Calculated properties

* vitreous GeSe2, one CO2 molecule, diffusion bottleneck in a single cell, its center 2.28 Å from the closest atom of the guest-free glass, closest contact d(O–Se) = 3.00 Å: r²SCAN+rVV10 (remark: not checked against measurements; a learned potential made the glass) permeation barrier (highest point on the lowest-barrier path through the glass, relative to the free gas) 0.41 eV, percolation barrier for diffusion through the glass, measured from the deepest site 0.83 eV, zero-point energy correction to the permeation barrier 0.02 eV
* low-cristobalite SiO2(101) (single-silanol coverage: 4.9 nm⁻²), band of the symmetric Ru-C stretch of C bonded to O and Ru (one mode per cell) at the reacting site after the step O-H* + RuCpEt(CO)2 → O-Ru(C5H5)(CO)2* + C2H6, simulation cell of 1.6 nm²: rev-vdW-DF2 (remark: not checked against measurements; the product may have lower forms; less sure, as it couples to atoms that were held) infrared intensity per cell for polarization perpendicular to the surface 0.0 km/mol